Calculated properties

With r2SCAN+rVV10, we obtain for C8H13ClN4O3 in #5 an elastic constant (C44) of 6.7 GPa, an elastic constant (C55) of 15.2 GPa, an elastic constant (C66) of 7.6 GPa, an elastic constant (C15) of 20.5 GPa, an elastic constant (C25) of 3.4 GPa and an elastic constant (C35) of 9.1 GPa.
With r2SCAN, we obtain for Pd2PrAs2 in #139 an electrons per atom (filled shells, As 4p) of 3.5 and a band centre from the Fermi level (filled shells, As 4p) of -4.37 eV.
Calculations on Zn3CrHf4 in #123 with r2SCAN yield a site moments (Cr) of 1.91 μB.
Calculations on InPO3 in P-421c with r2SCAN+rVV10 yield a mean electron effective mass of 0.73 m_e.
Calculations on PtRb2C2 in #164 with r2SCAN yield a bulk over shear modulus of 2.28, a longitudinal sound speed of 3.60 km/s, a transverse sound speed of 1.89 km/s, a mean sound speed of 2.12 km/s, a Debye temperature of 212 K and a minimum lattice thermal conductivity of 0.46 W/(m K).
With r2SCAN, we obtain for SnAu6Pd5 in #71 a formation energy of -0.17 eV/atom.
Calculations on Rh5Mn2GeB2 in #127 with r2SCAN yield a largest spin moment within a sphere of 4.13 μB and a best other order less best altermagnet of -60 meV per magnetic atom.
Calculations on Ba2RuCuGa6 in R-3m with r2SCAN yield an interband ε2 (3 eV) of 14 and an interband ε2 (5 eV) of 5.9.
Calculations on Fe3La2B5 in #5 with r2SCAN yield a nearest neighbours (B–B) of 1.65 Å, a nearest neighbours (Fe–B) of 1.90 Å and a nearest neighbours (La–B) of 2.62 Å.
Calculations on Y4PtSe2S in P2/m with r2SCAN yield an elastic constant (C44) of 54.0 GPa, an elastic constant (C55) of 45.0 GPa, an elastic constant (C66) of 43.1 GPa, an elastic constant (C15) of -12.4 GPa, an elastic constant (C25) of 19.7 GPa and an elastic constant (C35) of -0.3 GPa.
With r2SCAN, we obtain for NiYbGe2 in #71 a mean Bader basin volume (Yb) of 15.4 Å³, a mean Bader basin volume (Ni) of 14.6 Å³ and a mean Bader basin volume (Ge) of 19.7 Å³.
Calculations on SmCuSb2 in P4/nmm with r2SCAN yield a formation energy of -0.76 eV/atom.